Calculated properties

Formula  Case  Method  Remark  Result
bare monoclinic ZrO2(-111) substrate  ordered monolayer of the amine C18H39N (R-NH2 → RNH2*, R = octadecyl), surface density 4.51 molecules per nm², 2 in each cell  r2SCAN+rVV10 on rev-vdW-DF2 geometries  this kind of calculation missed its lab check; such changes were mostly too negative  change in work function on coating (the step in the vacuum level, with no band bending) -2.45 eV
TiO2(101) (anatase, clean surface)  ordered monolayer of the alcohol C18H38O (R-OH → RO* + H*, R = octadecyl, H* on a surface anion), surface density 5.17 molecules per nm², 2 in each cell  rev-vdW-DF2  this kind of calculation missed its lab check; such changes were mostly too negative; protons moved, so the layer isn't quite the equation's product  change in work function on coating (the step in the vacuum level, with no band bending) -1.77 eV
bare Cu2O(111) surface  ordered monolayer of the thiol C11H22S (R-SH → RS* + H*, R = undec-10-enyl, H* on a surface anion), surface density 4.84 molecules per nm², 3 in each cell  optB88-vdW on rev-vdW-DF2 geometries  this kind of calculation missed its lab check; such changes were mostly too negative; a non-stoichiometric surface may be more stable; the molecules pull a cation off the surface, and may etch it  change in work function on coating (the step in the vacuum level, with no band bending) -1.03 eV
adsorbate-free Mo(110) surface  ordered monolayer of the thiol C10H5F17S (R-SH → RS* + ½ H2, R = 1H,1H,2H,2H-perfluorodecyl), surface density 2.38 molecules per nm², 1 in each cell  BEEF-vdW on rev-vdW-DF2 geometries  this kind of calculation missed its lab check; such changes were mostly too negative  change in work function on coating 0.11 eV
bare α-Al2O3(0001)  ordered monolayer of the carboxylic acid C13H10O2 (R-COOH → RCOO* + H*, R = biphenyl-4-yl, H* on a surface anion), 5.11 molecules per nm², 2 per cell  BEEF-vdW on rev-vdW-DF2 geometries  this kind of calculation missed its lab check; such changes were mostly too negative  change in work function on coating (the step in the vacuum level, with no band bending) -0.92 eV
adsorbate-free Au(111) surface  ordered monolayer of the phosphonic acid C12H27O3P (R-PO(OH)2 → RPO3* + H2, R = dodecyl), surface density 3.92 molecules per nm², 2 in each cell  BEEF-vdW on rev-vdW-DF2 geometries  this kind of calculation missed its lab check; such changes were mostly too negative; without the herringbone reconstruction  change in work function on coating 0.35 eV
bare monoclinic HfO2(-111) substrate  ordered monolayer of the amine C4H11N (R-NH2 → RNH2*, R = butyl), surface density 2.29 molecules per nm², 1 in each cell  BEEF-vdW on rev-vdW-DF2 geometries  this kind of calculation missed its lab check; such changes were mostly too negative  change in work function on coating (the step in the vacuum level, with no band bending) -1.40 eV
Ge(100)-(2×1), with one H on each dimer atom  ordered monolayer of the alkene C20H40 (Ge-H* + R-CH=CH2 → Ge-CH2CH2R*, R = octadecyl), 3.13 molecules per nm², 1 per cell  BEEF-vdW on rev-vdW-DF2 geometries  this kind of calculation missed its lab check; such changes were mostly too negative  change in work function on coating (the step in the vacuum level, with no band bending) -0.70 eV